Relaxed structures from a DFT study of Ga substituting for Ag at the Σ9 (221)[1-10] symmetric tilt grain boundary in fcc Ag; one Ga atom per 0.51 nm² of boundary, pulled along its normal at 0 K with the lateral lattice held, 80-site bicrystal 5.8 Å across at its narrowest with boundaries 14 Å apart

They can include metastable forms, forms that only their symmetry keeps from distorting, and reference structures, such as a clean host or a free molecule. Many lattices were held, and may come from another functional. Learned potentials proposed many of the starting structures, and made any amorphous part.

A periodic cell (78 Ag and 2 Ga atoms), relaxed in PBEsol with the lattice held, which leaves a tensile stress of 7.0 GPa along z:
80
Lattice="5.7317 0 0 2.8658 8.5975 0 0 0 29.2793" pbc="T T T"
Ag 4.278 0.831 0.626
Ga 1.411 0.884 0.663
Ag 2.839 3.181 1.345
Ag 5.722 3.182 1.343
Ag 4.285 5.633 1.88
Ag 7.15 5.647 1.88
Ag 2.861 8.014 2.675
Ag 5.707 8.015 2.673
Ag 1.419 1.805 3.476
Ag 4.286 1.799 3.463
Ag 2.852 4.255 4.098
Ag 5.718 4.257 4.094
Ag 4.284 6.65 4.796
Ag 7.151 6.655 4.793
Ag 2.851 0.426 5.596
Ag 5.718 0.423 5.595
Ag 4.287 2.849 6.234
Ag 1.421 2.854 6.236
Ag 2.856 5.269 6.924
Ag 5.72 5.271 6.925
Ag 4.289 7.63 7.707
Ag 7.153 7.633 7.708
Ag 5.722 1.449 8.398
Ag 2.857 1.453 8.399
Ag 1.424 3.88 9.036
Ag 4.291 3.877 9.036
Ag 2.858 6.246 9.837
Ag 5.724 6.252 9.836
Ag 1.424 0.045 10.539
Ag 4.29 0.047 10.537
Ag 2.855 2.505 11.169
Ag 5.723 2.498 11.156
Ag 4.301 4.886 11.957
Ag 7.147 4.887 11.954
Ag 2.86 7.253 12.755
Ag 5.725 7.267 12.755
Ag 1.417 1.121 13.288
Ag 4.3 1.123 13.29
Ga 5.73 3.421 13.967
Ag 2.861 3.474 14.004
Ag 4.306 7.751 15.284
Ag 7.166 7.751 15.283
Ag 5.736 5.329 15.91
Ag 2.868 5.387 16.027
Ag 1.435 2.907 16.498
Ag 4.301 2.907 16.493
Ag 2.87 0.572 17.366
Ag 5.735 0.561 17.371
Ag 4.312 6.768 18.089
Ag 7.157 6.768 18.089
Ag 2.869 4.323 18.741
Ag 5.736 4.322 18.716
Ag 1.436 1.943 19.456
Ag 4.303 1.943 19.456
Ag 2.868 8.153 20.235
Ag 5.735 8.156 20.235
Ag 4.302 5.742 20.87
Ag 7.163 5.743 20.872
Ag 2.864 3.337 21.576
Ag 5.73 3.339 21.573
Ag 1.43 0.965 22.339
Ag 4.296 0.967 22.337
Ag 2.862 7.156 23.038
Ag 5.723 7.158 23.039
Ag 4.29 4.745 23.677
Ag 7.157 4.748 23.677
Ag 2.857 2.36 24.458
Ag 5.723 2.361 24.458
Ag 4.289 8.577 25.192
Ag 7.156 8.577 25.168
Ag 2.868 6.132 25.823
Ag 5.712 6.133 25.823
Ag 1.423 3.743 26.542
Ag 4.289 3.733 26.549
Ag 2.856 1.393 27.407
Ag 5.722 1.397 27.418
Ag 7.157 7.514 27.883
Ag 4.289 7.571 28
Ag 2.858 5.151 28.631
Ag 5.718 5.152 28.629

A periodic cell (78 Ag and 2 Ga atoms), relaxed in PBEsol with the lattice held, which leaves a tensile stress of 8.8 GPa along z:
80
Lattice="5.7317 0 0 2.8658 8.5975 0 0 0 30.1079" pbc="T T T"
Ag 4.286 0.749 0.58
Ga 1.415 0.809 0.605
Ag 2.846 3.074 1.468
Ag 5.728 3.076 1.466
Ag 4.29 5.547 1.945
Ag 7.153 5.556 1.939
Ag 2.864 7.969 2.708
Ag 5.713 7.973 2.703
Ag 4.292 1.713 3.615
Ag 1.424 1.725 3.66
Ag 2.859 4.202 4.223
Ag 5.722 4.205 4.219
Ag 4.29 6.635 4.876
Ag 7.156 6.637 4.875
Ag 2.859 0.373 5.815
Ag 5.723 0.37 5.815
Ag 1.426 2.835 6.419
Ag 4.292 2.829 6.409
Ag 2.863 5.282 7.056
Ag 5.725 5.284 7.058
Ag 4.295 7.607 7.979
Ag 7.157 7.608 7.981
Ag 2.862 1.463 8.634
Ag 5.727 1.457 8.624
Ag 1.431 3.922 9.224
Ag 4.294 3.919 9.224
Ag 2.864 6.253 10.161
Ag 5.729 6.255 10.161
Ag 1.43 0.085 10.823
Ag 4.294 0.089 10.819
Ag 2.862 2.579 11.426
Ag 5.73 2.567 11.381
Ag 4.307 4.918 12.335
Ag 7.156 4.92 12.328
Ag 2.866 7.335 13.103
Ag 5.729 7.34 13.102
Ag 1.426 1.215 13.574
Ag 4.307 1.219 13.574
Ga 5.738 3.481 14.437
Ag 2.866 3.545 14.459
Ag 4.298 7.865 15.685
Ag 7.159 7.864 15.685
Ag 5.728 5.44 16.434
Ag 2.861 5.49 16.529
Ag 1.431 3.012 17.019
Ag 4.292 3.013 17.021
Ag 2.862 0.635 17.854
Ag 5.728 0.627 17.861
Ag 4.303 6.844 18.629
Ag 7.151 6.844 18.629
Ag 2.861 4.386 19.295
Ag 5.728 4.383 19.277
Ag 1.429 1.975 20.002
Ag 4.295 1.975 20.002
Ag 2.862 8.188 20.829
Ag 5.729 8.189 20.829
Ag 4.296 5.761 21.469
Ag 7.159 5.763 21.471
Ag 2.859 3.335 22.17
Ag 5.725 3.335 22.168
Ag 1.426 0.961 22.982
Ag 4.291 0.961 22.981
Ag 2.857 7.132 23.68
Ag 5.72 7.132 23.683
Ag 4.287 4.704 24.322
Ag 7.155 4.704 24.321
Ag 2.855 2.319 25.149
Ag 5.721 2.32 25.148
Ag 4.288 8.509 25.875
Ag 7.155 8.506 25.858
Ag 2.864 6.047 26.52
Ag 5.713 6.048 26.522
Ag 1.423 3.667 27.29
Ag 4.289 3.659 27.295
Ag 2.859 1.281 28.13
Ag 5.721 1.283 28.134
Ag 7.156 7.4 28.622
Ag 4.289 7.45 28.716
Ag 2.857 5.026 29.465
Ag 5.718 5.025 29.464

A periodic cell (78 Ag and 2 Ga atoms), relaxed in PBEsol with the lattice held, which leaves a tensile stress of 8.3 GPa along z:
80
Lattice="5.7317 0 0 2.8658 8.5975 0 0 0 30.9366" pbc="T T T"
Ag 4.294 0.604 0.306
Ga 1.419 0.678 0.317
Ag 2.858 2.709 1.738
Ag 5.73 2.716 1.732
Ag 4.296 5.315 2.095
Ag 7.159 5.297 2.093
Ag 2.868 7.931 2.444
Ag 5.713 7.936 2.437
Ag 1.432 1.407 4.025
Ag 4.301 1.389 3.982
Ag 2.862 4.038 4.355
Ag 5.726 4.039 4.354
Ag 4.293 6.694 4.681
Ag 7.156 6.695 4.68
Ag 2.866 0.13 6.275
Ag 5.728 0.126 6.269
Ag 1.428 2.778 6.603
Ag 4.293 2.766 6.587
Ag 2.86 5.43 6.927
Ag 5.724 5.432 6.935
Ag 4.298 7.455 8.518
Ag 7.162 7.457 8.524
Ag 5.728 1.511 8.849
Ag 2.864 1.523 8.865
Ag 1.429 4.163 9.183
Ag 4.29 4.16 9.177
Ag 2.868 6.193 10.771
Ag 5.729 6.194 10.77
Ag 1.431 0.251 11.099
Ag 4.295 0.252 11.097
Ag 5.724 2.882 11.426
Ag 2.856 2.901 11.47
Ag 4.31 4.951 13.012
Ag 7.154 4.957 13.006
Ag 2.864 7.589 13.358
Ag 5.728 7.572 13.357
Ag 1.425 1.573 13.72
Ag 4.298 1.583 13.712
Ga 5.738 3.615 15.132
Ag 2.863 3.688 15.142
Ag 4.296 8.047 15.85
Ag 7.16 8.044 15.85
Ag 5.727 5.839 17.177
Ag 2.861 5.851 17.199
Ag 1.423 3.27 17.588
Ag 4.305 3.272 17.585
Ag 2.863 0.705 18.044
Ag 5.73 0.684 18.055
Ag 4.297 7.141 19.417
Ag 7.158 7.14 19.416
Ag 2.863 4.541 19.84
Ag 5.729 4.546 19.844
Ag 1.434 1.954 20.253
Ag 4.299 1.955 20.253
Ag 2.861 8.411 21.675
Ag 5.73 8.406 21.673
Ag 4.297 5.822 22.066
Ag 7.162 5.824 22.068
Ag 2.866 3.221 22.482
Ag 5.73 3.217 22.483
Ag 1.427 1.082 23.902
Ag 4.291 1.08 23.902
Ag 2.859 7.073 24.318
Ag 5.725 7.074 24.319
Ag 4.293 4.49 24.712
Ag 7.161 4.486 24.71
Ag 2.857 2.344 26.132
Ag 5.724 2.345 26.133
Ag 4.293 8.349 26.541
Ag 7.158 8.355 26.546
Ag 2.865 5.755 26.969
Ag 5.724 5.755 26.967
Ag 1.426 3.615 28.331
Ag 4.293 3.594 28.342
Ag 2.852 1.025 28.8
Ag 5.733 1.027 28.798
Ag 7.161 7.043 29.186
Ag 4.296 7.056 29.21
Ag 5.726 4.847 30.537
Ag 2.863 4.851 30.537

A periodic cell (78 Ag and 2 Ga atoms), relaxed in PBEsol with the lattice held, which leaves a tensile stress of 8.8 GPa along z:
80
Lattice="5.7317 0 0 2.8658 8.5975 0 0 0 31.7652" pbc="T T T"
Ag 4.292 0.694 0.308
Ga 1.414 0.83 0.275
Ag 2.863 2.641 1.949
Ag 5.73 2.65 1.944
Ag 4.3 5.3 2.241
Ag 7.164 5.261 2.241
Ag 2.861 8.011 2.503
Ag 5.714 8.02 2.498
Ag 4.302 1.335 4.227
Ag 1.434 1.344 4.259
Ag 2.867 4.026 4.526
Ag 5.73 4.026 4.525
Ag 7.151 6.741 4.762
Ag 4.288 6.751 4.759
Ag 5.729 0.05 6.526
Ag 2.868 0.055 6.529
Ag 1.429 2.767 6.798
Ag 4.294 2.754 6.785
Ag 2.856 5.474 7.046
Ag 5.72 5.474 7.052
Ag 4.301 7.376 8.805
Ag 7.165 7.375 8.813
Ag 2.86 1.497 9.073
Ag 5.726 1.486 9.059
Ag 1.424 4.204 9.333
Ag 4.286 4.198 9.329
Ag 2.868 6.111 11.099
Ag 5.731 6.101 11.103
Ag 1.426 0.226 11.334
Ag 4.29 0.228 11.334
Ag 2.853 2.918 11.629
Ag 5.721 2.912 11.596
Ag 4.305 4.83 13.361
Ag 7.159 4.836 13.356
Ag 2.859 7.595 13.622
Ag 5.723 7.556 13.622
Ag 1.425 1.612 13.909
Ag 4.294 1.618 13.903
Ga 5.74 3.423 15.59
Ag 2.862 3.543 15.551
Ag 4.287 8.161 16.106
Ag 7.152 8.151 16.107
Ag 2.845 6.199 17.883
Ag 5.71 6.271 17.907
Ag 1.416 3.496 18.046
Ag 4.302 3.517 18.042
Ag 2.857 0.726 18.372
Ag 5.727 0.68 18.392
Ag 4.28 7.38 20.185
Ag 7.15 7.386 20.179
Ag 2.857 4.643 20.37
Ag 5.724 4.658 20.372
Ag 1.433 1.953 20.615
Ag 4.3 1.956 20.609
Ag 2.853 0.005 22.434
Ag 5.717 0.01 22.439
Ag 4.292 5.849 22.675
Ag 7.16 5.854 22.671
Ag 2.872 3.132 22.91
Ag 5.736 3.132 22.911
Ag 1.421 1.198 24.718
Ag 4.285 1.194 24.72
Ag 2.862 7.07 24.957
Ag 5.73 7.07 24.956
Ag 4.304 4.321 25.199
Ag 7.171 4.321 25.193
Ag 2.857 2.37 27.018
Ag 5.724 2.371 27.014
Ag 4.296 8.267 27.255
Ag 7.162 8.277 27.261
Ag 2.872 5.546 27.455
Ag 5.743 5.547 27.451
Ag 1.431 3.64 29.233
Ag 4.299 3.605 29.247
Ag 2.85 0.81 29.582
Ag 5.737 0.827 29.581
Ag 4.312 6.662 29.73
Ag 7.176 6.734 29.763
Ag 2.871 4.761 31.517
Ag 5.736 4.75 31.517

A periodic cell (78 Ag and 2 Ga atoms), relaxed in PBEsol with the lattice held, which leaves a tensile stress of 9.1 GPa along z:
80
Lattice="5.7317 0 0 2.8658 8.5975 0 0 0 31.9724" pbc="T T T"
Ag 4.287 0.725 0.306
Ga 1.409 0.866 0.257
Ag 2.857 2.628 1.987
Ag 5.725 2.635 1.982
Ag 4.293 5.29 2.259
Ag 7.158 5.25 2.258
Ag 2.856 8.034 2.524
Ag 5.715 8.036 2.521
Ag 1.431 1.338 4.308
Ag 4.298 1.331 4.278
Ag 2.86 4.026 4.559
Ag 5.724 4.027 4.558
Ag 7.148 6.743 4.783
Ag 4.286 6.753 4.777
Ag 2.865 0.042 6.581
Ag 5.727 0.036 6.577
Ag 1.426 2.766 6.844
Ag 4.292 2.754 6.832
Ag 2.851 5.48 7.082
Ag 5.715 5.478 7.088
Ag 4.299 7.362 8.87
Ag 7.163 7.361 8.876
Ag 2.859 1.491 9.124
Ag 5.725 1.479 9.111
Ag 1.423 4.211 9.381
Ag 4.284 4.206 9.378
Ag 2.869 6.103 11.181
Ag 5.732 6.091 11.186
Ag 1.426 0.22 11.398
Ag 4.29 0.219 11.397
Ag 5.72 2.91 11.647
Ag 2.853 2.914 11.678
Ag 4.302 4.803 13.438
Ag 7.161 4.803 13.436
Ag 2.859 7.599 13.703
Ag 5.724 7.559 13.704
Ag 1.425 1.621 13.97
Ag 4.295 1.621 13.965
Ga 5.74 3.384 15.707
Ag 2.865 3.506 15.655
Ag 4.287 8.184 16.2
Ag 7.151 8.173 16.202
Ag 2.846 6.253 18.03
Ag 5.71 6.318 18.051
Ag 1.419 3.526 18.163
Ag 4.302 3.546 18.163
Ag 2.857 0.74 18.486
Ag 5.726 0.692 18.506
Ag 4.278 7.412 20.338
Ag 7.146 7.416 20.333
Ag 2.859 4.662 20.499
Ag 5.726 4.674 20.504
Ag 1.433 1.966 20.737
Ag 4.299 1.966 20.733
Ag 2.85 0.026 22.593
Ag 5.715 0.028 22.598
Ag 4.291 5.857 22.82
Ag 7.159 5.86 22.816
Ag 2.872 3.133 23.045
Ag 5.735 3.131 23.047
Ag 1.417 1.205 24.887
Ag 4.281 1.201 24.89
Ag 2.858 7.071 25.113
Ag 5.726 7.073 25.113
Ag 1.437 4.306 25.339
Ag 4.303 4.31 25.343
Ag 2.852 2.363 27.202
Ag 5.72 2.365 27.197
Ag 4.293 8.253 27.429
Ag 7.159 8.266 27.433
Ag 2.869 5.521 27.604
Ag 5.739 5.524 27.599
Ag 1.425 3.639 29.422
Ag 4.293 3.597 29.438
Ag 2.846 0.779 29.772
Ag 5.729 0.797 29.769
Ag 4.306 6.612 29.893
Ag 7.17 6.683 29.918
Ag 2.865 4.739 31.729
Ag 5.729 4.727 31.73

A periodic cell (78 Ag and 2 Ga atoms), relaxed in RPBE with the lattice held, which leaves a tensile stress of 0.5 GPa along z:
80
Lattice="5.9558 0 0 2.9779 8.9337 0 0 0 28.7019" pbc="T T T"
Ag 4.452 1.017 0.634
Ga 1.491 1.075 0.657
Ag 2.957 3.413 1.217
Ag 5.965 3.408 1.215
Ag 4.458 5.93 1.86
Ag 7.441 5.958 1.855
Ag 2.992 8.393 2.554
Ag 5.932 8.389 2.562
Ag 1.487 1.946 3.344
Ag 4.462 1.952 3.371
Ag 2.972 4.462 4.009
Ag 5.952 4.463 4.004
Ag 4.457 6.941 4.69
Ag 7.442 6.951 4.682
Ag 2.969 0.468 5.441
Ag 5.953 0.47 5.442
Ag 1.483 2.974 6.111
Ag 4.462 2.973 6.122
Ag 2.971 5.468 6.812
Ag 5.95 5.473 6.807
Ag 4.459 7.92 7.543
Ag 7.439 7.925 7.539
Ag 2.97 1.485 8.23
Ag 5.949 1.485 8.24
Ag 1.478 3.99 8.908
Ag 4.463 3.991 8.909
Ag 2.968 6.443 9.669
Ag 5.952 6.453 9.66
Ag 4.458 8.931 10.348
Ag 7.439 8.933 10.344
Ag 2.969 2.51 10.98
Ag 5.945 2.514 11.008
Ag 4.479 5.005 11.789
Ag 7.419 5.001 11.794
Ag 2.972 7.436 12.497
Ag 5.956 7.465 12.492
Ag 4.475 1.049 13.136
Ag 1.467 1.052 13.135
Ag 2.978 3.445 13.716
Ga 5.943 3.387 13.693
Ag 4.479 7.872 14.983
Ag 7.446 7.871 14.982
Ag 5.963 5.409 15.491
Ag 2.983 5.479 15.633
Ag 1.484 2.91 16.155
Ag 4.479 2.914 16.157
Ag 2.984 0.512 16.957
Ag 5.958 0.489 16.968
Ag 4.485 6.934 17.713
Ag 7.435 6.932 17.709
Ag 5.96 4.432 18.333
Ag 2.982 4.419 18.355
Ag 1.492 1.968 19.044
Ag 4.474 1.971 19.044
Ag 2.981 8.434 19.804
Ag 5.96 8.438 19.799
Ag 4.47 5.936 20.467
Ag 7.445 5.94 20.467
Ag 2.979 3.455 21.164
Ag 5.956 3.457 21.159
Ag 1.489 1.005 21.894
Ag 4.465 1.006 21.89
Ag 2.978 7.455 22.587
Ag 5.952 7.459 22.587
Ag 7.442 4.962 23.25
Ag 4.463 4.957 23.255
Ag 2.971 2.49 24.009
Ag 5.953 2.493 24.009
Ag 1.484 0.03 24.721
Ag 4.462 0.042 24.698
Ag 2.987 6.463 25.344
Ag 5.937 6.462 25.341
Ag 4.459 3.949 26.097
Ag 1.485 3.973 26.086
Ag 2.963 1.546 26.891
Ag 5.957 1.551 26.901
Ag 7.44 7.916 27.42
Ag 4.459 7.986 27.563
Ag 2.975 5.523 28.072
Ag 5.941 5.523 28.07

A periodic cell (78 Ag and 2 Ga atoms), relaxed in RPBE with the lattice held, which leaves a tensile stress of 2.6 GPa along z:
80
Lattice="5.9558 0 0 2.9779 8.9337 0 0 0 29.5629" pbc="T T T"
Ag 4.439 0.939 0.647
Ga 1.471 0.993 0.685
Ag 2.947 3.363 1.314
Ag 5.951 3.358 1.311
Ag 4.451 5.884 1.917
Ag 7.431 5.903 1.916
Ag 2.978 8.357 2.678
Ag 5.925 8.355 2.682
Ag 1.477 1.908 3.476
Ag 4.454 1.906 3.479
Ag 2.967 4.435 4.149
Ag 5.944 4.436 4.141
Ag 4.452 6.918 4.842
Ag 7.433 6.925 4.835
Ag 2.966 0.452 5.63
Ag 5.946 0.453 5.631
Ag 1.479 2.965 6.297
Ag 4.458 2.961 6.302
Ag 2.97 5.467 7.008
Ag 5.947 5.473 7.01
Ag 4.459 7.92 7.773
Ag 7.437 7.926 7.773
Ag 2.97 1.499 8.479
Ag 5.949 1.495 8.483
Ag 1.483 4.008 9.151
Ag 4.463 4.006 9.151
Ag 2.973 6.466 9.948
Ag 5.953 6.473 9.941
Ag 1.486 0.023 10.636
Ag 4.462 0.024 10.632
Ag 2.974 2.554 11.302
Ag 5.951 2.552 11.305
Ag 4.482 5.037 12.105
Ag 7.429 5.035 12.105
Ag 2.978 7.489 12.865
Ag 5.959 7.51 12.864
Ag 1.477 1.097 13.466
Ag 4.481 1.098 13.467
Ag 2.982 3.517 14.136
Ga 5.958 3.462 14.099
Ag 4.481 7.946 15.432
Ag 7.449 7.947 15.429
Ag 5.965 5.453 16.017
Ag 2.984 5.52 16.161
Ag 1.492 2.958 16.654
Ag 4.476 2.96 16.656
Ag 2.986 0.542 17.512
Ag 5.961 0.527 17.515
Ag 4.486 6.977 18.25
Ag 7.437 6.977 18.249
Ag 2.984 4.452 18.93
Ag 5.961 4.46 18.903
Ag 1.493 1.988 19.632
Ag 4.475 1.99 19.633
Ag 2.982 8.447 20.418
Ag 5.961 8.448 20.416
Ag 4.471 5.951 21.078
Ag 7.444 5.953 21.079
Ag 2.978 3.459 21.795
Ag 5.954 3.46 21.792
Ag 4.464 1.001 22.548
Ag 1.487 1 22.553
Ag 2.975 7.44 23.265
Ag 5.949 7.443 23.266
Ag 4.458 4.945 23.929
Ag 7.438 4.947 23.924
Ag 2.967 2.469 24.71
Ag 5.949 2.472 24.713
Ag 1.479 0 25.441
Ag 4.458 0.008 25.414
Ag 2.983 6.416 26.095
Ag 5.935 6.417 26.094
Ag 1.481 3.933 26.827
Ag 4.456 3.918 26.833
Ag 2.965 1.499 27.682
Ag 5.949 1.505 27.701
Ag 7.439 7.873 28.182
Ag 4.457 7.94 28.323
Ag 2.97 5.446 28.915
Ag 5.939 5.446 28.912

A periodic cell (78 Ag and 2 Ga atoms), relaxed in RPBE with the lattice held, which leaves a tensile stress of 4.1 GPa along z:
80
Lattice="5.9558 0 0 2.9779 8.9337 0 0 0 30.424" pbc="T T T"
Ag 4.44 0.873 0.646
Ga 1.461 0.923 0.688
Ag 2.944 3.307 1.415
Ag 5.945 3.307 1.414
Ag 4.449 5.842 1.965
Ag 7.425 5.853 1.968
Ag 2.971 8.326 2.781
Ag 5.925 8.326 2.78
Ag 1.472 1.872 3.626
Ag 4.451 1.864 3.599
Ag 2.966 4.413 4.28
Ag 5.941 4.415 4.275
Ag 4.454 6.905 4.985
Ag 7.432 6.909 4.981
Ag 2.968 0.435 5.819
Ag 5.943 0.433 5.821
Ag 1.481 2.958 6.487
Ag 4.458 2.952 6.484
Ag 2.973 5.468 7.193
Ag 5.949 5.473 7.197
Ag 4.464 7.918 8.009
Ag 7.44 7.923 8.013
Ag 2.976 1.505 8.725
Ag 5.955 1.499 8.72
Ag 1.493 4.024 9.386
Ag 4.469 4.022 9.388
Ag 2.982 6.483 10.225
Ag 5.961 6.486 10.22
Ag 1.496 0.043 10.933
Ag 4.471 0.045 10.927
Ag 2.986 2.593 11.609
Ag 5.965 2.585 11.581
Ag 4.49 5.066 12.426
Ag 7.444 5.066 12.425
Ag 2.991 7.538 13.241
Ag 5.967 7.551 13.242
Ag 1.492 1.152 13.795
Ag 4.493 1.151 13.794
Ga 5.976 3.536 14.518
Ag 2.997 3.586 14.56
Ag 4.482 8.034 15.879
Ag 7.453 8.031 15.878
Ag 5.966 5.517 16.55
Ag 2.985 5.575 16.677
Ag 1.498 3.015 17.15
Ag 4.475 3.02 17.165
Ag 2.987 0.585 18.054
Ag 5.965 0.576 18.056
Ag 4.486 7.025 18.796
Ag 7.443 7.025 18.796
Ag 2.985 4.491 19.499
Ag 5.963 4.492 19.469
Ag 1.495 2.013 20.223
Ag 4.474 2.013 20.226
Ag 2.982 8.465 21.026
Ag 5.962 8.465 21.025
Ag 4.472 5.964 21.695
Ag 7.445 5.965 21.696
Ag 2.977 3.463 22.424
Ag 5.955 3.463 22.421
Ag 1.486 0.993 23.21
Ag 4.464 0.993 23.208
Ag 2.974 7.425 23.935
Ag 5.947 7.426 23.936
Ag 4.457 4.926 24.607
Ag 7.437 4.926 24.605
Ag 2.966 2.444 25.406
Ag 5.947 2.445 25.409
Ag 7.434 8.899 26.132
Ag 4.455 8.898 26.161
Ag 2.976 6.365 26.837
Ag 5.933 6.365 26.836
Ag 1.476 3.881 27.576
Ag 4.453 3.872 27.578
Ag 2.966 1.436 28.463
Ag 5.942 1.441 28.479
Ag 7.434 7.816 28.954
Ag 4.453 7.874 29.082
Ag 2.966 5.36 29.754
Ag 5.937 5.357 29.752

A periodic cell (78 Ag and 2 Ga atoms), relaxed in RPBE with the lattice held, which leaves a tensile stress of 5.4 GPa along z:
80
Lattice="5.9558 0 0 2.9779 8.9337 0 0 0 31.285" pbc="T T T"
Ag 4.457 0.796 0.607
Ga 1.47 0.853 0.646
Ag 2.955 3.208 1.532
Ag 5.954 3.212 1.534
Ag 4.458 5.764 2.027
Ag 7.432 5.771 2.02
Ag 2.974 8.285 2.83
Ag 5.932 8.288 2.82
Ag 1.477 1.802 3.814
Ag 4.457 1.789 3.754
Ag 2.968 4.369 4.407
Ag 5.943 4.372 4.4
Ag 4.456 6.895 5.081
Ag 7.433 6.896 5.078
Ag 2.971 0.39 6.046
Ag 5.943 0.386 6.047
Ag 1.481 2.945 6.679
Ag 4.458 2.938 6.663
Ag 2.972 5.485 7.337
Ag 5.948 5.489 7.342
Ag 4.463 7.904 8.29
Ag 7.438 7.908 8.295
Ag 2.974 1.521 8.967
Ag 5.951 1.515 8.953
Ag 1.49 4.073 9.584
Ag 4.462 4.071 9.585
Ag 2.978 6.498 10.557
Ag 5.955 6.499 10.554
Ag 1.492 0.088 11.23
Ag 4.465 0.092 11.222
Ag 5.957 2.659 11.816
Ag 2.977 2.672 11.875
Ag 4.479 5.105 12.813
Ag 7.437 5.107 12.806
Ag 2.98 7.624 13.604
Ag 5.955 7.629 13.611
Ag 1.481 1.25 14.096
Ag 4.48 1.253 14.098
Ga 5.966 3.604 14.99
Ag 2.98 3.664 15.027
Ag 4.469 8.149 16.304
Ag 7.442 8.144 16.305
Ag 5.959 5.629 17.095
Ag 2.979 5.678 17.201
Ag 1.494 3.122 17.698
Ag 4.467 3.123 17.695
Ag 5.958 0.648 18.573
Ag 2.98 0.653 18.571
Ag 4.478 7.106 19.357
Ag 7.44 7.105 19.36
Ag 5.961 4.554 20.047
Ag 2.981 4.557 20.074
Ag 1.49 2.051 20.798
Ag 4.47 2.051 20.799
Ag 2.978 8.505 21.644
Ag 5.958 8.503 21.641
Ag 4.47 5.988 22.315
Ag 7.443 5.989 22.318
Ag 2.976 3.469 23.042
Ag 5.954 3.469 23.04
Ag 1.485 0.998 23.878
Ag 4.462 0.997 23.874
Ag 2.973 7.41 24.596
Ag 5.947 7.412 24.599
Ag 4.459 4.896 25.274
Ag 7.438 4.894 25.271
Ag 2.969 2.415 26.118
Ag 5.947 2.415 26.12
Ag 7.436 8.842 26.842
Ag 4.457 8.845 26.869
Ag 2.977 6.294 27.552
Ag 5.94 6.293 27.556
Ag 1.481 3.817 28.346
Ag 4.458 3.812 28.347
Ag 2.972 1.343 29.223
Ag 5.944 1.343 29.22
Ag 7.438 7.72 29.713
Ag 4.458 7.769 29.816
Ag 5.946 5.249 30.613
Ag 2.974 5.254 30.613

A periodic cell (78 Ag and 2 Ga atoms), relaxed in RPBE with the lattice held, which leaves a tensile stress of 4.9 GPa along z:
80
Lattice="5.9558 0 0 2.9779 8.9337 0 0 0 32.1461" pbc="T T T"
Ga 1.472 0.738 0.346
Ag 4.464 0.652 0.328
Ag 2.97 2.824 1.831
Ag 5.956 2.834 1.824
Ag 4.465 5.527 2.185
Ag 7.44 5.502 2.186
Ag 2.982 8.26 2.545
Ag 5.933 8.265 2.537
Ag 1.488 1.476 4.209
Ag 4.468 1.453 4.159
Ag 2.975 4.207 4.542
Ag 5.95 4.208 4.539
Ag 4.459 6.966 4.86
Ag 7.432 6.965 4.856
Ag 2.978 0.13 6.529
Ag 5.951 0.126 6.525
Ag 1.482 2.896 6.872
Ag 4.46 2.883 6.853
Ag 2.969 5.654 7.194
Ag 5.945 5.658 7.202
Ag 4.464 7.742 8.859
Ag 7.441 7.744 8.864
Ag 2.971 1.58 9.208
Ag 5.948 1.567 9.189
Ag 1.483 4.338 9.536
Ag 4.454 4.335 9.532
Ag 2.976 6.438 11.201
Ag 5.951 6.437 11.199
Ag 1.483 0.257 11.523
Ag 4.457 0.258 11.519
Ag 2.966 3.009 11.903
Ag 5.945 2.987 11.851
Ag 4.479 5.136 13.518
Ag 7.43 5.141 13.51
Ag 2.971 7.894 13.876
Ag 5.946 7.871 13.876
Ag 1.477 1.629 14.239
Ag 4.464 1.638 14.233
Ga 5.962 3.733 15.707
Ag 2.971 3.814 15.724
Ag 7.432 8.348 16.463
Ag 4.456 8.354 16.461
Ag 2.967 6.089 17.906
Ag 5.943 6.1 17.897
Ag 1.473 3.422 18.259
Ag 4.471 3.424 18.257
Ag 2.968 0.726 18.738
Ag 5.949 0.711 18.748
Ag 4.458 7.433 20.214
Ag 7.437 7.432 20.212
Ag 2.971 4.722 20.619
Ag 5.95 4.727 20.62
Ag 1.483 2.03 21.016
Ag 4.462 2.032 21.017
Ag 2.969 8.759 22.547
Ag 5.948 8.752 22.543
Ag 4.461 6.049 22.931
Ag 7.439 6.052 22.932
Ag 2.973 3.333 23.332
Ag 5.95 3.327 23.331
Ag 1.479 1.139 24.862
Ag 4.456 1.134 24.862
Ag 2.969 7.348 25.259
Ag 5.947 7.352 25.26
Ag 4.46 4.644 25.646
Ag 7.439 4.636 25.642
Ag 2.968 2.436 27.183
Ag 5.946 2.438 27.184
Ag 4.46 8.671 27.575
Ag 7.44 8.677 27.576
Ag 2.975 5.962 27.973
Ag 5.953 5.96 27.972
Ag 4.463 3.744 29.466
Ag 1.484 3.758 29.455
Ag 2.963 1.036 29.942
Ag 5.963 1.04 29.94
Ag 4.468 7.285 30.289
Ag 7.444 7.3 30.285
Ag 5.954 5.044 31.747
Ag 2.979 5.051 31.745
